{"compound": "In4AlN3Sb2", "space_group": "Cm", "method": "GAM", "average DOS within approximately ±0.4 eV of the Fermi level [states/eV per atom]": 0.222}
{"compound": "HgCd3STe3", "space_group": "Amm2", "method": "GGA-PBEsol", "enthalpy of formation [eV/atom]": -0.33}
{"compound": "1T-hafnium disulfide", "space_group": "P-3m1", "system": "pressurized to 1 GPa", "method": "r2SCAN+D3(BJ)", "dilatation ΔV/V [%]": -2.784}
{"compound": "Hf5BN4", "space_group": "I4/m", "system": "pressurized to 3 GPa", "method": "GGA-PBEsol", "average DOS within approximately ±0.2 eV of the Fermi level [states/eV per atom]": 0.251}